At the DFT (r2SCAN) level, AgInF6 in R-3, no. 148 shows a gap slope with pressure of 36.4 meV/GPa, a calculated gap slope with log volume of -1.06 eV, a calculated least direct gap slope with log volume of -1.39 eV, a log moment slope with log volume of -0.11 and a hydrostatic bulk modulus of 29.0 GPa. At the r2SCAN+rVV10 level, K2EuSiSe5 in P21/c, no. 14 shows an elastic constant (C46) of -1.5 GPa.